According to r2SCAN+rVV10, a MgPd(100) [Pm-3m]/TaN(100) [Fm-3m] junction has a work per unit area to separate the interface into two free surfaces of 2.44 J m-2, a shortest interatomic distance across the interface of 2.16 Å and a contact potential of 1.51 eV.

At the r2SCAN+rVV10 level, Fm-3m Pt(110) on Pbcn W2C(111), fit 4 shows a work per unit area to separate the interface into two free surfaces of 5.71 J m-2, a shortest interatomic distance across the interface of 2.10 Å and a contact potential of 0.991 eV.

According to r2SCAN+rVV10, Fm-3m Au(111) on I41/a BaAu2O4(110) (remark: this method failed a lab check: work of separation) has a work per unit area to separate the interface into two free surfaces of 1.17 J m-2.

According to r2SCAN+rVV10, a CdS(110) [F-43m]/Ba2ZnO3(001) [C2/c] junction, fit 3 has a work per unit area to separate the interface into two free surfaces of 1.06 J m-2, a shortest interatomic distance across the interface of 2.15 Å and an interface dipole (ID) of 1.33 eV.

At the r2SCAN+rVV10 with HSE06 band edges level, KZnF3(110) [Pm-3m] on top of CuInS2(110) [I-42d] shows a ΔE_v (KZnF3 relative to CuInS2) of -3.52 eV and a ΔE_c (KZnF3 relative to CuInS2) of 1.67 eV.

According to r2SCAN+rVV10, F-43m CdSe(111)A on P-3m1 CaZn2As2(0001) has a work per unit area to separate the interface into two free surfaces of 0.837 J m-2 and a shortest interatomic distance across the interface of 2.69 Å.

According to r2SCAN+rVV10 with HSE06 band edges, BaMg2Bi2(10-11) [P-3m1] on top of Ca4Sb2O(001) [I4/mmm] has a ΔE_v (BaMg2Bi2 relative to Ca4Sb2O) of 0.788 eV and a ΔE_c (BaMg2Bi2 relative to Ca4Sb2O) of -0.00614 eV.

At the r2SCAN+rVV10 level, a W2C(010) [Pbcn]/RuAs2(010) [Pnnm] junction (remark: this method failed a lab check: work of separation) shows a work per unit area to separate the interface into two free surfaces of 2.99 J m-2.